DFT results

Within r2SCAN+rVV10, Hg$_{\mathrm{Al}}$ (5-fold site) in Ca$_{2}$Au$_{4}$AgAl$_{3}$ [C222] (1/9 substitution) is found to have a DOS within ~0.4 eV of E$_{F}$ of 0.392 states/eV per atom. A freestanding sheet of Re$_{2}$SeTe$_{3}$ [P$\bar{1}$] (1 ML) was studied in BEEF-vdW, where its E$_{vac}$ − E$_{VBM}$ equals 4.99 eV. Within DFT (LDA), the (100) face of FeCo$_{3}$Pd$_{3}$ [Imm2] (5.3 Å slab) is found to have a vacuum work function of 4.50 eV. V$_{\mathrm{Ir}}$ (q = 0) (site 3 of 5) in Nb$_{5}$Ir$_{7}$ [Pmm2] (periodic cell with 24 atoms) was studied in DFT-r2SCAN, where its average outward relaxation of the first-neighbor shell around the defect equals -0.026 Å and its maximum host-atom displacement equals 0.128 Å. A thin film exposing the (100) face of BaCaZn (slab thickness of about 14 Å, indexed in the ordered cell, Ca atoms nearest the surface replaced with Cd) was studied in DFT (LDA), where its DOS within ~0.2 eV of E$_{F}$ equals 0.898 states/eV per atom. A freestanding sheet of Ta$_{7}$Se$_{12}$ [C2/m] (1 ML) was studied in r2SCAN+D3(BJ), where its vacuum work function equals 5.50 eV. Cu$_{2}$SiS$_{3}$ [Imm2] was studied in DFT-PBEsol, where its Debye temperature from elastic constants equals 392.4 K. Within HLE17, K$_{2}$NH$_{5}$ [Cm] is found to have a theoretical band gap of 5.11 eV.